{"formula": "2H delafossite YCuO2", "case": "oxygen-site carbon, growth conditions most conducive to defect formation", "xc": "r2SCAN with HSE06 band edges", "remark": "further charges may be stable", "formation energy with Fermi level in mid gap [eV]": 8.48}
{"formula": "HfTiPd2Cu2In2", "sg": "P-4m2", "case": "(101) surface, ending in 2 Cu over HfTi and, on the other side, ending in 2 In over 2 Pd", "xc": "DFT (r2SCAN)", "mean surface energy [J/m²]": 1.65, "mean tensile surface stress averaged over directions [N/m]": 1.3}
{"formula": "Zr2Fe3Si", "sg": "P63/mmc", "case": "(10-12) slab, terminated by Zr over 2 Fe, Zr and Fe", "xc": "DFT (r2SCAN)", "outer atoms move out from slab middle (Zr) [Å]": -0.22}
{"formula": "MgZn2N2", "sg": "P-3m1", "case": "zinc-site vacancy", "xc": "r2SCAN with HSE06 band edges", "transition level above valence band (+4/-2) [eV]": 0.29, "transition level below conduction band (+4/-2) [eV]": 1.16}
{"formula": "cubic antiperovskite Ca3SnO", "case": "(210) slab, terminated by a half-occupied layer of CaSn over Ca2O, from the bulk band edges", "xc": "hybrid DFT (HSE06)", "ionization energy [eV]": 3.0}
{"formula": "silver hexaselenohypodiphosphate", "sg": "P212121", "case": "selenium-site iodine, Wyckoff 4a (0.21, 0.88, 0.74), at the chemical potential limit that most favors the defect", "xc": "r2SCAN with HSE06 band edges", "formation energy with Fermi level at valence band top (charge +1) [eV]": 1.00, "formation energy with Fermi level at valence band top (charge 0) [eV]": 1.75, "formation energy with Fermi level at valence band top (charge -1) [eV]": 2.75}
{"formula": "Mg4Sb2O9", "sg": "P-3c1", "case": "antimony-site silicon", "xc": "r2SCAN with HSE06 band edges", "remark": "further charges may be stable", "transition level above valence band (0/-1) [eV]": 2.19, "transition level below conduction band (0/-1) [eV]": 2.63}
{"formula": "arsenic selenide", "sg": "P-1", "case": "selenium-site phosphorus, 2i, frac. coords. 0.23 0.38 0.24, growth conditions minimizing the defect's E_form", "xc": "r2SCAN+rVV10 with HSE06 band edges", "formation energy with Fermi level at valence band top (charge +1) [eV]": 0.74, "formation energy with Fermi level at valence band top (charge 0) [eV]": 1.19, "formation energy with Fermi level at valence band top (charge -1) [eV]": 2.04}